DFT results

r2SCAN meta-GGA gives Ba$_2$MgAs$_2$ in Cmc2$_1$, orthorhombic a non-SOC r2SCAN band gap of 1.20 eV.
r2SCAN meta-GGA gives MgHfIrPt in I$\bar{4}$m2, tetragonal a spectral extent of optical hyperbolicity of 0.00 eV and an absorptive part ε$_2$ of the interband dielectric function averaged from 800 to 2500 nm of 31.
r2SCAN meta-GGA gives B2 CoGa a plasma energy ħω_p of 4.61 eV, an rms electron group velocity at E$_F$ of 5.49 ×10⁵ m/s and a figure of merit ρ$_{0λ}$ of 13.4 ×10⁻¹⁶ Ω m².
r2SCAN+rVV10 gives TiSiTe$_3$ in R$\bar{3}$, rhombohedral an absolute local spin moment on Ti including SOC of 0.82 Bohr magnetons.
r2SCAN meta-GGA gives RuIr$_5$B$_4$ in C2/m, monoclinic a small-sphere absorption in water over the 400–700 nm range of 16 μm²/μm³ and a small-sphere absorption in water over the 700–1350 nm range of 6.4 μm²/μm³.
r2SCAN meta-GGA gives Sr$_2$ZnGa$_3$ in Cm, monoclinic an interband part of Im ε(ω) at a photon energy of 0.5 eV of 19, an interband part of Im ε(ω) at a photon energy of 0.75 eV of 19, an interband part of Im ε(ω) at a photon energy of 1 eV of 19, an interband part of Im ε(ω) at a photon energy of 1.25 eV of 23, an interband part of Im ε(ω) at a photon energy of 1.5 eV of 20 and an interband part of Im ε(ω) at a photon energy of 2 eV of 24.
HSE06 hybrid DFT gives Ca$_2$Bi$_2$O$_2$Se$_3$ in C2/m, monoclinic a theoretical direct gap E$_g$^dir of 1.58 eV, a theoretical band gap with SOC of 0.95 eV and a theoretical minimum direct band gap with spin-orbit coupling of 1.04 eV.
r2SCAN meta-GGA predicts that Y$_6$SnAs$_2$S$_3$ in C2/m, monoclinic has a theoretical bandgap of 0.00 eV.